At the DD-PBE0 level, interstitial fluorine in low-density amorphous InGaZnO₄ (5.24 g/cm³) (remark: a learned potential made the glass; not checked against measurements; a lower hop is often missed; one hop doesn't show how mobile it is) shows a SD of the lowest hop barrier over sites, F hopping at charge -1 of 0.51 eV. According to DD-PBE0, the fluorine-on-oxygen substitutional defect in amorphous indium-gallium-zinc oxide (In:Ga:Zn molar ratio of 2:3:1) (remark: a learned potential made the glass; not checked against measurements; a lower hop is often missed; one hop doesn't show how mobile it is) has a SD of the lowest hop barrier over sites, F hopping at charge +1 of 0.60 eV. At the DFT-HSE06 level, the chlorine-on-oxygen substitutional defect in amorphous indium-gallium-zinc oxide (In:Ga:Zn molar ratio of 1:3:6) (remark: a learned potential made the glass; not checked against measurements; a lower hop is often missed; one hop doesn't show how mobile it is; the sites that gave a value needn't be typical) shows a SD of the lowest hop barrier over sites, Cl hopping at charge +1 of 0.90 eV.